Computed values

r2SCAN meta-GGA predicts that Ge_i migration in RuSi (Pm-3m) has a Bader charge on Ge at the saddle point of -0.48 e, a magnetic moment of Ge at the transition state of 0 μB, a saddle-point relaxation volume of 28.3 Å3, a minimum Ge-Si distance at the transition state of 2.16 Å and a minimum Ge-Ru distance at the transition state of 2.26 Å.
HSE06 hybrid DFT predicts that interstitial C near the interface of nitrided SiO2 on 4H-SiC(11-20) (5.3 Å into the amorphous SiO2 from interface 2, bonded to 1 O + 1 Si at charge +2, bonded to 1 O + 2 Si at charge -1) (remark: one site in one model; this method missed its lab check) has an isotropic 17O hyperfine splitting constant of the atom bearing the most spin density, in the +1 charge state of -30.7 MHz.
r2SCAN meta-GGA gives an In atom (bonded to 5 O; 3.50 Å from the defect) at an O vacancy (charge 0; the missing O was bonded to 3 In and 1 Ga; nearest metals Ga at 1.6 Å, In at 2.0 Å, In at 2.3 Å, In at 2.7 Å and Ga at 3.4 Å) in amorphous In-Ga-O with In:Ga = 3:1 (remark: such values missed their lab check, which had only other elements; a learned potential made the glass; it may ionize in a larger cell) a ¹¹⁵In quadrupolar coupling constant C_Q of 178 MHz and an electric-field-gradient (EFG) asymmetry η of 0.61.
RPBE on rescaled r2SCAN geometries gives the V_B–C complex in HfB2 (P6/mmm) (C next to 3 B, including the vacancy's formation, C taken from diamond, removed B referred to the pure element) (remark: not checked against measurements) a solution energy E_sol excluding zero-point energy of 2.00 eV.
LAK on r2SCAN geometries predicts that a Ga atom (bonded to 4 O; 2.65 Å from the defect) at interstitial H (charge +1; as a hydroxyl; nearest metals Ga at 2.3 Å, Zn at 2.4 Å, Zn at 2.4 Å, Ga at 2.7 Å and Zn at 2.7 Å) in amorphous In-Ga-Zn-O (In:Ga:Zn = 1:3:2) (remark: such values missed their lab check; a learned potential made the glass) has a C_Q(⁷¹Ga) of -18.4 MHz.
RPBE//rev-vdW-DF2 predicts that the breakup of surface-bound HCOOH into adsorbed HCO and OH fragments on the (10-15) face of ruthenium already carrying 5.9 C2H5 per square nanometer (1.35 nm² cell) (remark: the layer has a lower arrangement that the search missed; the barrier may be too high, as the path starts above the reactants' lowest state; the layer rearranges into a higher form than its reference, and a lower one may exist; the search may have missed a lower arrangement of the layer; any barrier to entering the layer is left out) has a transition-state energy relative to the gas-phase reactant of 1.77 eV.
ωB97M-V/SMD//B3LYP-D4 with no outer waters predicts that aqueous [AsO3(C6H5O2)]²⁻ (tetrahedral, singlet, ligand bound by 1 phenolic O, protonated at phenolic O; ligand, in any protonation state: catecholate) has a Wiberg bond index between As and the ligand's phenolic O of 0.55, a smallest As–O(oxo) WBI of 0.95 and a WBI_max(As=O) of 1.06.
GGA-PBEsol gives BeO:Mg (4.17 cat%), layered hexagonal structure with the layers fixed flat (stress-free, one quasi-random Be46Mg2O48 cell) (remark: not checked against measurements) a ΔE vs. wurtzite (B4) of 288.8 meV per formula unit.